Calculated properties

Formula & Space group & System & Method & Remark & Result \\
\hline
TaRuCoAl & P4mm, #99 & at 2 gigapascals & LDA & - & atomic volume 13.2 Å^3/atom \\
Ge2SiC & Pmm2 & +2% uniaxial strain along [010], other dimensions held & PBE & without LO-TO splitting & highest Γ-point phonon frequency 736 cm-1 \\